Within rev-vdW-DF2, an ordered monolayer of the alkyne C20H38 (R-C≡CH → RCC* + ½ H2, R = octadecyl) on bare (0001)-oriented cobalt surface (molecules packed at 5.44 per nm², 2 to a cell) (remark: this kind of calculation missed its lab check; such changes were mostly too negative) is found to have a ΔWF upon coating of -1.43 eV. An ordered monolayer of the thiol C12H26S (R-SH → RS* + ½ H2, R = dodecyl) on clean NiAl(110) surface (molecules packed at 4.33 per nm², 1 to a cell) was studied in optB88-vdW on rev-vdW-DF2 geometries (remark: this kind of calculation missed its lab check; such changes were mostly too negative; noisy by about 0.05 eV), where its ΔWF upon coating equals -1.26 eV. An ordered monolayer of the carboxylic acid C19H38O2 (R-COOH → RCOO* + ½ H2, R = octadecyl) on bare (0001)-oriented ruthenium surface (molecules packed at 4.54 per nm², 2 to a cell) was studied in optB88-vdW on rev-vdW-DF2 geometries (remark: this kind of calculation missed its lab check; such changes were mostly too negative; noisy by about 0.05 eV), where its ΔWF upon coating equals -1.59 eV. Within rev-vdW-DF2, an ordered monolayer of the thiol C10H5F17S (R-SH → RS* + ½ H2, R = 1H,1H,2H,2H-perfluorodecyl) on bare (111)-oriented palladium surface (molecules packed at 3.05 per nm², 1 to a cell) (remark: this kind of calculation missed its lab check; r2SCAN+rVV10's magnetism here may be an artefact; such changes were mostly too negative) is found to have a ΔWF upon coating of 0.05 eV. Within optB88-vdW on rev-vdW-DF2 geometries, an ordered monolayer of C6H6O (R-OH → RO* + ½ H2, R = phenyl) on bare (111)-oriented aluminum surface (molecules packed at 4.15 per nm², 2 to a cell) (remark: this kind of calculation missed its lab check; such changes were mostly too negative; noisy by about 0.05 eV; a thicker slab binds a little more weakly) is found to have a ΔWF upon coating of -0.22 eV. An ordered monolayer of the phosphonic acid C6H6F9O3P (R-PO(OH)2 → RPO3H* + ½ H2, R = 1H,1H,2H,2H-perfluorohexyl) on bare (110)-oriented tantalum surface (molecules packed at 3.26 per nm², 1 to a cell) was studied in r²SCAN+rVV10 on rev-vdW-DF2 geometries (remark: this kind of calculation missed its lab check; such changes were mostly too negative), where its ΔWF upon coating equals -2.43 eV. An ordered monolayer of the aminosilane C15H33NSi (O-H* + R-SiMe2(NMe2) → O-SiMe2R* + HNMe2, R = undec-10-enyl) on 4H-SiC(0001), with one OH on each top Si atom (2.44 molecules per nm², 1 per cell) was studied in r²SCAN+rVV10 on rev-vdW-DF2 geometries (remark: this kind of calculation missed its lab check; on the hexagonally stacked one of this polytype's two terraces; such changes were mostly too negative; the uncoated slab has two close forms, which differ in work function), where its WF shift vs. uncoated substrate (flat-band vacuum-level step) equals 0.02 eV. Within BEEF-vdW on rev-vdW-DF2 geometries, an ordered monolayer of the thiol C6H6S (R-SH → RS* + ½ H2, R = phenyl) on bare Rh(111) (3.22 molecules per nm², 1 per cell) (remark: this kind of calculation missed its lab check; such changes were mostly too negative) is found to have a ΔWF upon coating of -1.41 eV. Within r²SCAN+rVV10 on rev-vdW-DF2 geometries, an ordered monolayer of the phosphonic acid C12H27O3P (R-PO(OH)2 → RPO3* + H2, R = dodecyl) on bare Ir(111) (5.24 molecules per nm², 1 per cell) (remark: this kind of calculation missed its lab check; such changes were mostly too negative) is found to have a ΔWF upon coating of -1.94 eV. An ordered monolayer of the alcohol C4H10O (R-OH → RO* + H*, R = butyl, H* on a surface anion) on bare RuO2(110) (2.55 molecules per nm², 1 per cell) was studied in BEEF-vdW on rev-vdW-DF2 geometries (remark: this kind of calculation missed its lab check; r2SCAN+rVV10's magnetism here may be an artefact; such changes were mostly too negative; without spin, though the layer may be magnetic), where its ΔWF upon coating equals -0.86 eV. An ordered monolayer of the phosphonic acid C12H24F3O3P (R-PO(OH)2 → RPO3H* + H*, R = 12,12,12-trifluorododecyl, H* on a surface anion) on uncoated rutile-phase TiO₂(110) (molecules packed at 3.49 per nm², 2 to a cell) was studied in r²SCAN+rVV10 on rev-vdW-DF2 geometries (remark: this kind of calculation missed its lab check; sensitive to the slab's thickness; such changes were mostly too negative; protons moved, so the layer isn't quite the equation's product), where its WF shift vs. uncoated substrate (flat-band vacuum-level step) equals -0.53 eV. An ordered monolayer of the carboxylic acid C7HF5O2 (R-COOH → RCOO* + ½ H2, R = pentafluorophenyl) on bare (111)-oriented platinum surface (molecules packed at 3 per nm², 1 to a cell) was studied in BEEF-vdW on rev-vdW-DF2 geometries (remark: this kind of calculation missed its lab check; such changes were mostly too negative), where its ΔWF upon coating equals -0.26 eV. Within r²SCAN+rVV10 on rev-vdW-DF2 geometries, an ordered monolayer of the carboxylic acid C5H10O2 (R-COOH → RCOO* + H*, R = butyl, H* on a surface anion) on uncoated rutile-phase GeO₂(110) (molecules packed at 4.2 per nm², 3 to a cell) (remark: this kind of calculation missed its lab check; sensitive to the slab's thickness; such changes were mostly too negative; protons moved, so the layer isn't quite the equation's product) is found to have a WF shift vs. uncoated substrate (flat-band vacuum-level step) of -2.60 eV. Within r²SCAN+rVV10 on rev-vdW-DF2 geometries, an ordered monolayer of the carboxylic acid C11H5F17O2 (R-COOH → RCOO* + H*, R = 1H,1H,2H,2H-perfluorodecyl, H* on a surface anion) on bare tetragonal SrTiO3(001), SrO-ended (1.65 molecules per nm², 1 per cell) (remark: this kind of calculation missed its lab check; such changes were mostly too negative) is found to have a WF shift vs. uncoated substrate (flat-band vacuum-level step) of 1.36 eV. Within BEEF-vdW on rev-vdW-DF2 geometries, an ordered monolayer of the alcohol C12H26O (R-OH → RO* + H*, R = dodecyl, H* on a surface anion) on bare β-Ga2O3(010) (2.91 molecules per nm², 2 per cell) (remark: this kind of calculation missed its lab check; such changes were mostly too negative) is found to have a WF shift vs. uncoated substrate (flat-band vacuum-level step) of -1.32 eV. An ordered monolayer of the aminosilane C8H21NSi (O-H* + R-SiMe2(NMe2) → O-SiMe2R* + HNMe2, R = butyl) on α-Al₂O₃(11̄02) (hydroxylated, terminal OH 4.1/nm², bridging OH 4.1/nm²) (molecules packed at 2.05 per nm², 1 to a cell) was studied in rev-vdW-DF2 (remark: this kind of calculation missed its lab check; such changes were mostly too negative), where its WF shift vs. uncoated substrate (flat-band vacuum-level step) equals 0.20 eV. An ordered monolayer of the thiol C11H24OS (R-SH → RS* + H*, R = 11-hydroxyundecyl, H* on a surface anion) on bare wurtzite ZnO(10-10) (4.47 molecules per nm², 3 per cell) was studied in optB88-vdW on rev-vdW-DF2 geometries (remark: this kind of calculation missed its lab check; such changes were mostly too negative), where its WF shift vs. uncoated substrate (flat-band vacuum-level step) equals -0.91 eV. An ordered monolayer of the thiol C11H24S (R-SH → RS* + H*, R = undecyl, H* on a surface anion) on clean AlN(101̄0) surface (molecules packed at 3.24 per nm², 1 to a cell) was studied in rev-vdW-DF2 (remark: this kind of calculation missed its lab check; such changes were mostly too negative), where its WF shift vs. uncoated substrate (flat-band vacuum-level step) equals -0.86 eV. An ordered monolayer of the thiol C6H6S (R-SH → RS* + ½ H2, R = phenyl) on Ta-terminated (0001) face of θ-TaN (molecules packed at 3.84 per nm², 2 to a cell) was studied in rev-vdW-DF2 (remark: this kind of calculation missed its lab check; such changes were mostly too negative; a ring has leant over, and binds through its carbons), where its ΔWF upon coating equals -2.19 eV. Within rev-vdW-DF2, an ordered monolayer of the alkene C8H7F9 (Si-H* + R-CH=CH2 → Si-CH2CH2R*, R = 1H,1H,2H,2H-perfluorohexyl) on Si(111), with one H on each top Si atom (2.23 molecules per nm², 2 per cell) (remark: this kind of calculation missed its lab check; such changes were mostly too negative) is found to have a WF shift vs. uncoated substrate (flat-band vacuum-level step) of -0.16 eV. Within BEEF-vdW on rev-vdW-DF2 geometries, an ordered monolayer of the alkene C10H20 (Ge-H* + R-CH=CH2 → Ge-CH2CH2R*, R = octyl) on Ge(111), with one H on each top Ge atom (3.61 molecules per nm², 1 per cell) (remark: this kind of calculation missed its lab check; such changes were mostly too negative) is found to have a WF shift vs. uncoated substrate (flat-band vacuum-level step) of -0.72 eV. Within BEEF-vdW on rev-vdW-DF2 geometries, an ordered monolayer of the thiol C6HF5S (R-SH → RS* + ½ H2, R = pentafluorophenyl) on bare (111)-oriented silver surface (molecules packed at 3.47 per nm², 2 to a cell) (remark: this kind of calculation missed its lab check; without the metal adatoms that real thiolates bind; such changes were mostly too negative) is found to have a ΔWF upon coating of 1.15 eV. Within optB88-vdW on rev-vdW-DF2 geometries, an ordered monolayer of the phosphonic acid C18H39O3P (R-PO(OH)2 → RPO3H* + ½ H2, R = octadecyl) on bare WC(0001), ending in W (molecules packed at 4.55 per nm², 1 to a cell) (remark: this kind of calculation missed its lab check; such changes were mostly too negative; noisy by about 0.05 eV) is found to have a ΔWF upon coating of -2.86 eV. Within rev-vdW-DF2, an ordered monolayer of the thiol C10H5F17S (R-SH → RS* + H*, R = 1H,1H,2H,2H-perfluorodecyl, H* on a surface anion) on bare monoclinic ZrO2(001) (2.48 molecules per nm², 2 per cell) (remark: this kind of calculation missed its lab check; such changes were mostly too negative; the surface may rebuild to a lower form; includes a rearrangement of the surface) is found to have a WF shift vs. uncoated substrate (flat-band vacuum-level step) of 0.36 eV. Within BEEF-vdW on rev-vdW-DF2 geometries, an ordered monolayer of the thiol C11H24OS (R-SH → RS* + ½ H2, R = 11-hydroxyundecyl) on bare (111)-oriented gold surface (molecules packed at 5.49 per nm², 2 to a cell) (remark: this kind of calculation missed its lab check; without the metal adatoms that real thiolates bind; such changes were mostly too negative; without the herringbone reconstruction) is found to have a ΔWF upon coating of -0.64 eV. An ordered monolayer of the phosphonic acid C2H7O3P (R-PO(OH)2 → RPO3H* + ½ H2, R = ethyl) on bare (111)-oriented nickel surface (molecules packed at 3.85 per nm², 1 to a cell) was studied in BEEF-vdW on rev-vdW-DF2 geometries (remark: this kind of calculation missed its lab check; such changes were mostly too negative), where its ΔWF upon coating equals -0.98 eV. Within optB88-vdW on rev-vdW-DF2 geometries, an ordered monolayer of the carboxylic acid C13H23F3O2 (R-COOH → RCOO* + H*, R = 12,12,12-trifluorododecyl, H* on a surface anion) on adsorbate-free monoclinic HfO₂(001) surface (molecules packed at 3.79 per nm², 1 to a cell) (remark: this kind of calculation missed its lab check; such changes were mostly too negative; the surface may rebuild to a lower form; includes a rearrangement of the surface) is found to have a WF shift vs. uncoated substrate (flat-band vacuum-level step) of -0.74 eV. An ordered monolayer of the carboxylic acid C11H5F17O2 (R-COOH → RCOO* + ½ H2, R = 1H,1H,2H,2H-perfluorodecyl) on bare (110)-oriented tungsten surface (molecules packed at 2.83 per nm², 1 to a cell) was studied in optB88-vdW on rev-vdW-DF2 geometries (remark: this kind of calculation missed its lab check; such changes were mostly too negative; noisy by about 0.05 eV; a carboxylate has bent over, and binds through its carbon too), where its ΔWF upon coating equals 0.59 eV. An ordered monolayer of the amine C18H39N (R-NH2 → RNH2*, R = octadecyl) on bare RuAl(110) (3.19 molecules per nm², 2 per cell) was studied in rev-vdW-DF2 (remark: this kind of calculation missed its lab check; r2SCAN+rVV10's magnetism here may be an artefact; such changes were mostly too negative), where its ΔWF upon coating equals -2.32 eV. Within BEEF-vdW on rev-vdW-DF2 geometries, an ordered monolayer of the carboxylic acid C13H26O2 (R-COOH → RCOO* + H*, R = dodecyl, H* on a surface anion) on clean MgO(100) surface (molecules packed at 4.55 per nm², 2 to a cell) (remark: this kind of calculation missed its lab check; such changes were mostly too negative) is found to have a WF shift vs. uncoated substrate (flat-band vacuum-level step) of 0.90 eV. Within BEEF-vdW on rev-vdW-DF2 geometries, an ordered monolayer of the thiol C6HF5S (R-SH → RS* + ½ H2, R = pentafluorophenyl) on bare (110)-oriented molybdenum surface (molecules packed at 3.58 per nm², 2 to a cell) (remark: this kind of calculation missed its lab check; such changes were mostly too negative) is found to have a ΔWF upon coating of 0.41 eV. Within r²SCAN+rVV10 on rev-vdW-DF2 geometries, an ordered monolayer of the alcohol C8H18O (R-OH → RO* + H*, R = octyl, H* on a surface anion) on clean GaN(101̄0) surface (molecules packed at 2.43 per nm², 2 to a cell) (remark: this kind of calculation missed its lab check; such changes were mostly too negative) is found to have a WF shift vs. uncoated substrate (flat-band vacuum-level step) of -0.24 eV.